DFT results

Formula  Method  Smallest bond length between Hf of the adsorbate and N of the surface [Å]  d_min(Hf_ads-Hf_surf) [Å]  Smallest bond length between N of the adsorbate and Hf of the surface [Å]  Longest Hf–N bond in the adsorbed species [Å]  Longest C–N bond in the adsorbed species [Å]
Hf/N-terminated HfN(100) with adsorbed Hf(N(CH3)2)4(NH2)  rev-vdW-DF2  2.29  3.23  2.29  2.44  1.48